DFT results

| formula | symmetry | functional | remark | result |
|---|---|---|---|---|
| Bi1 O12 Re3 | P6₃/m, no. 176 | r²SCAN+rVV10 | - | formation energy from the elements -1.69 eV/atom |
| GeF₂·H₂O | P2₁, no. 4 | r²SCAN+D4 | - | average volume per atom 11.2 Å³ per atom |
| Cl1 Cs1 O3 | R3m, no. 160 | r2SCAN meta-GGA | - | net magnetic moment μ 0.00 μB/atom |
| Ba1 Cd2 Pb2 | I4/mmm, no. 139 | r2SCAN meta-GGA | - | solar absorptance of a flat surface 37 %; plasmonic FOM (−Re ε/Im ε) at 532 nm 0.25; R(532 nm) 56 %; visible light transmission (VLT) at 10 nm film thickness 27 %; absolute reflectance anisotropy between polarizations at 532 nm 4 points |
| Ba1 I6 La1 Na1 | P3, no. 143 | r²SCAN with spin-orbit coupling | - | spin splitting at the bottom of the conduction band with the r2SCAN meta-GGA 0.000 meV; r²SCAN spin-splitting energy ΔE at the VBM 0.000 meV; r2SCAN Rashba coefficient αR at the CBM 0.00 eV Å; r2SCAN-calculated Rashba SOC parameter α of the VB edge 0.02 eV Å; ΔE_valley (VBM, r2SCAN) 0.000 meV |
| Fe1 Li4 O5 | I4/m, no. 87 | r2SCAN meta-GGA | - | formation energy from the elements -1.69 eV/atom |
| Ag1 F2 Na1 | Pmmn, no. 59 | r2SCAN meta-GGA | - | average volume per atom 13.3 Å³ per atom |
| Mo3Se2S4 | Amm2 | r²SCAN+rVV10 | - | net magnetic moment μ 0.00 μB/atom |
| O3 Pa1 Tl1 | Pm-3m, no. 221 | HSE06, on the structure from r²SCAN, of the electrons alone, at long wavelengths | - | HSE06-calculated refractive-index anisotropy Δn 0.000; index of refraction calculated with HSE06 2.260 |
| La3 Pt1 | Pnma, no. 62 | r2SCAN meta-GGA | - | charge-current spin polarization Pj (majority spin positive) 0.0 %; lowest plasma frequency ωp along any direction 1.96 eV; plasma frequency maximized over polarization directions 2.04 eV; ρλ figure of merit 32.5 10⁻¹⁶ Ω m²; product of bulk resistivity and mean free path along the most favourable axis 31.3 10⁻¹⁶ Ω m²; resistivity scaling figure of merit ρ0 × λ (worst axis) 34.1 10⁻¹⁶ Ω m² |
| Bi1 O2 Rb1 | C2/c, no. 15 | HSE06 hybrid DFT | - | computed Eg 3.18 eV |
| B2 O21 Sb12 | P1, no. 1 | an independent-particle absorption spectrum (r²SCAN, shifted to HSE06's gap) | - | birefringence Δn at 589 nm 0.157; optical constant n at 589 nm 2.12; computed blueshift of the optical absorption onset from the electronic band gap 0.26 eV |
| O7 Sm3 Ta1 | Ama2, no. 40 | HSE06 hybrid DFT | 4f levels left out | computed Eg 5.15 eV |
| B4 C3 Re2 W3 | P3m1, no. 156 | r2SCAN meta-GGA | - | reflectivity at 58.4 nm (TDDFT) 43.8 %; reflectivity at 30.4 nm (TDDFT) 0.54 %; TDDFT absorption depth at 58.4 nm 5.0 nm; TDDFT absorption depth at 30.4 nm 26.0 nm |
| Li6NHBr2 | Fm-3m | HSE06 hybrid DFT | - | computed Eg 3.72 eV |
| Ni1 Ta1 Te5 | Cmcm, no. 63 | r²SCAN+rVV10 | - | charge-current spin polarization Pj (majority spin positive) 0.0 %; √⟨v_F²⟩ 6.13 10⁵ m/s; lowest plasma frequency ωp along any direction 1.36 eV; ρλ figure of merit 36.5 10⁻¹⁶ Ω m²; product of bulk resistivity and mean free path along the most favourable axis 20.9 10⁻¹⁶ Ω m²; resistivity scaling figure of merit ρ0 × λ (worst axis) 119.1 10⁻¹⁶ Ω m² |
| ordered TaNiGe₀.₁₂₅Si₀.₈₇₅ | Pm, no. 6 | r²SCAN, at 300 K with vibrations | - | equilibrium volume at room temperature (r2SCAN + phonons) 13.44 Å³ per atom |
| AgCd(NO2)3 | R3 | at 0 K, r²SCAN | - | max. clamped EO coefficient rij 6.04 pm/V; maximum clamped electro-optic figure of merit n³r 34.9 pm/V; maximum clamped electro-optic figure of merit n³r/ε (ε along the field) 5.00 pm/V |
| I4 Pt1 Te2 Zn2 | P-3m1, no. 164 | vdW-DF3-opt2 | - | net magnetic moment μ 0.00 μB/atom |
| ReO3-type WO₃ | - | r2SCAN meta-GGA | - | net magnetic moment μ 0.00 μB/atom |
| ThFeSi | P4/nmm | r2SCAN meta-GGA | - | average volume per atom 19.2 Å³ per atom |
| K1 O2 Ti1 | R-3m, no. 166 | r²SCAN+rVV10 | - | plasmonic FOM (−Re ε/Im ε) at 633 nm 0.00; R(633 nm) 5 %; absolute reflectance anisotropy between polarizations at 633 nm 10 points |
| RbThAu4 | P6/mmm | DFT (PBEsol) | - | smallest principal value of the phonon-limited resistivity tensor at room temperature 12.68 uOhm cm; electrical resistivity anisotropy ratio (max/min) 19.05; electron-phonon resistivity at 77 K in the Ziman approximation 4.24 uOhm cm; phonon-limited temperature coefficient of resistivity α (300 K) 0.34 % per K; Drude transport lifetime τtr at room temperature 13.2 fs; PBEsol plasma energy 4.47 eV |
| RuSn2 | I4/mcm | r²SCAN+rVV10 | - | formation energy from the elements -0.14 eV/atom |